Simulation summary

[DFT-r2SCAN] ZnBeSe₂ (I4̄2d), T = 300 K: median MFP of heat-carrying phonons = 170 nm, median phonon group velocity (heat-carrying modes) = 2.6 km s⁻¹, median τ of heat-carrying phonons = 61 ps
[DFT-r2SCAN] La3YV4O16 (C222), at 600 K: median MFP of heat-carrying phonons = 14 nm, median phonon group velocity (heat-carrying modes) = 3.4 km s⁻¹, median τ of heat-carrying phonons = 3.4 ps
[DFT-r2SCAN] CeCuS₂ (P2₁/c), T = 300 K: median MFP of heat-carrying phonons = 24 nm, median phonon group velocity (heat-carrying modes) = 2.4 km s⁻¹, median τ of heat-carrying phonons = 7.1 ps
[r2SCAN+rVV10] LiBaBi (P6₃/mmc), T = 300 K: median MFP of heat-carrying phonons = 33 nm, median phonon group velocity (heat-carrying modes) = 1.5 km s⁻¹, median τ of heat-carrying phonons = 20 ps
[DFT-r2SCAN] RbGaPH (P3m1), at 300 K: median MFP of heat-carrying phonons = 12 nm, median phonon group velocity (heat-carrying modes) = 2.2 km s⁻¹, median τ of heat-carrying phonons = 5.9 ps
[DFT-r2SCAN] BaRuTeO6 (P312), at 600 K: median MFP of heat-carrying phonons = 9.2 nm, median phonon group velocity (heat-carrying modes) = 2.5 km s⁻¹, median τ of heat-carrying phonons = 4.7 ps
[DFT-r2SCAN] CrTeS (F4̄3m), T = 600 K: median MFP of heat-carrying phonons = 8.1 nm, median phonon group velocity (heat-carrying modes) = 1.4 km s⁻¹, median τ of heat-carrying phonons = 5.3 ps
[DFT-r2SCAN] Na6PbO5 (I4mm), at 300 K: median MFP of heat-carrying phonons = 19 nm, median phonon group velocity (heat-carrying modes) = 2.7 km s⁻¹, median τ of heat-carrying phonons = 6.0 ps
[DFT-r2SCAN] taaffeite (Mg₃BeAl₈O₁₆), T = 600 K: median MFP of heat-carrying phonons = 33 nm, median phonon group velocity (heat-carrying modes) = 5.4 km s⁻¹, median τ of heat-carrying phonons = 4.5 ps
[r2SCAN+rVV10] Ba₃NbP₃O (Pnma), T = 300 K: median MFP of heat-carrying phonons = 40 nm, median phonon group velocity (heat-carrying modes) = 2.0 km s⁻¹, median τ of heat-carrying phonons = 18 ps
[r2SCAN+rVV10] ordered GeSe₀.₂₅S₀.₇₅ (P1̄), T = 600 K: median MFP of heat-carrying phonons = 15 nm, median phonon group velocity (heat-carrying modes) = 2.0 km s⁻¹, median τ of heat-carrying phonons = 6.5 ps
[DFT-r2SCAN] LiSr₂SiO₄F (P2₁/m), T = 300 K: median MFP of heat-carrying phonons = 1.4 nm, median phonon group velocity (heat-carrying modes) = 2.5 km s⁻¹, median τ of heat-carrying phonons = 0.71 ps
[DFT-r2SCAN] LaO2 (P-1), at 300 K: median MFP of heat-carrying phonons = 20 nm, median phonon group velocity (heat-carrying modes) = 2.6 km s⁻¹, median τ of heat-carrying phonons = 7.2 ps
[r2SCAN+rVV10] germanium monosulfide (P6₃mc), T = 300 K: median MFP of heat-carrying phonons = 12 nm, median phonon group velocity (heat-carrying modes) = 2.3 km s⁻¹, median τ of heat-carrying phonons = 4.6 ps
[r2SCAN+U] Mn2CrSbO6 (P21/c), at 600 K: median MFP of heat-carrying phonons = 15 nm, median phonon group velocity (heat-carrying modes) = 3.5 km s⁻¹, median τ of heat-carrying phonons = 3.6 ps
[DFT-r2SCAN] ZnInGaS₄ (I4̄), T = 600 K: median MFP of heat-carrying phonons = 66 nm, median phonon group velocity (heat-carrying modes) = 2.5 km s⁻¹, median τ of heat-carrying phonons = 25 ps
[r2SCAN+U] MgFeCrO₄ (Imma), T = 600 K: median MFP of heat-carrying phonons = 71 nm, median phonon group velocity (heat-carrying modes) = 4.3 km s⁻¹, median τ of heat-carrying phonons = 13 ps
[DFT-r2SCAN] Co₃MnSe₄ (P4̄3m), T = 300 K: median MFP of heat-carrying phonons = 80 nm, median phonon group velocity (heat-carrying modes) = 1.9 km s⁻¹, median τ of heat-carrying phonons = 32 ps
[DFT-r2SCAN] LuY₃O₆ (C2), T = 300 K: median MFP of heat-carrying phonons = 140 nm, median phonon group velocity (heat-carrying modes) = 3.1 km s⁻¹, median τ of heat-carrying phonons = 38 ps
[DFT-r2SCAN] Rb₁₀SrSn₁₂ (I4̄3m), T = 300 K: median MFP of heat-carrying phonons = 30 nm, median phonon group velocity (heat-carrying modes) = 1.3 km s⁻¹, median τ of heat-carrying phonons = 21 ps
[DFT-r2SCAN] SrMn₂As₂ (I4/mmm), T = 600 K: median MFP of heat-carrying phonons = 4.9 nm, median phonon group velocity (heat-carrying modes) = 2.0 km s⁻¹, median τ of heat-carrying phonons = 2.4 ps
[DFT-r2SCAN] D022 tantalum trialuminide, T = 300 K: median MFP of heat-carrying phonons = 41 nm, median phonon group velocity (heat-carrying modes) = 3.6 km s⁻¹, median τ of heat-carrying phonons = 14 ps
[DFT-r2SCAN] LiMg₂ReN₄ (Pmn2₁), T = 600 K: median MFP of heat-carrying phonons = 28 nm, median phonon group velocity (heat-carrying modes) = 3.1 km s⁻¹, median τ of heat-carrying phonons = 8.9 ps
[r2SCAN+U] Ca₂AlCrO₅ (Ima2), T = 600 K: median MFP of heat-carrying phonons = 7.3 nm, median phonon group velocity (heat-carrying modes) = 3.9 km s⁻¹, median τ of heat-carrying phonons = 1.6 ps
[DFT-r2SCAN] CaFe₂PN (Cmcm), T = 300 K: median MFP of heat-carrying phonons = 54 nm, median phonon group velocity (heat-carrying modes) = 3.9 km s⁻¹, median τ of heat-carrying phonons = 13 ps
[r2SCAN+rVV10] NbS2F2 (P-1), at 600 K: median MFP of heat-carrying phonons = 34 nm, median phonon group velocity (heat-carrying modes) = 3.6 km s⁻¹, median τ of heat-carrying phonons = 8.7 ps
[DFT-r2SCAN] silicon carbide (P3m1), T = 600 K: median MFP of heat-carrying phonons = 140 nm, median phonon group velocity (heat-carrying modes) = 6.9 km s⁻¹, median τ of heat-carrying phonons = 19 ps
[DFT-r2SCAN] BeSnAsP (I212121), at 600 K: median MFP of heat-carrying phonons = 140 nm, median phonon group velocity (heat-carrying modes) = 2.7 km s⁻¹, median τ of heat-carrying phonons = 48 ps
[r2SCAN+U] MnSbO₄ (Cmmm), T = 600 K: median MFP of heat-carrying phonons = 23 nm, median phonon group velocity (heat-carrying modes) = 4.3 km s⁻¹, median τ of heat-carrying phonons = 5.4 ps
[DFT-r2SCAN] TiAuAl (F4̄3m), T = 300 K: median MFP of heat-carrying phonons = 150 nm, median phonon group velocity (heat-carrying modes) = 2.5 km s⁻¹, median τ of heat-carrying phonons = 56 ps
[DFT-r2SCAN] Mg4Sb2O9 (P-3c1), at 300 K: median MFP of heat-carrying phonons = 75 nm, median phonon group velocity (heat-carrying modes) = 4.1 km s⁻¹, median τ of heat-carrying phonons = 16 ps
[DFT-r2SCAN] Sr₆ZrO₈ (Fm3̄m), T = 300 K: median MFP of heat-carrying phonons = 49 nm, median phonon group velocity (heat-carrying modes) = 3.3 km s⁻¹, median τ of heat-carrying phonons = 15 ps